{"formula": "AgCuIn₂Sn₂S₈", "sg": "Imm2, orthorhombic", "xc": "HSE06 hybrid DFT", "calculated least direct gap [eV]": 1.56, "calculated band gap with spin-orbit coupling [eV]": 1.42}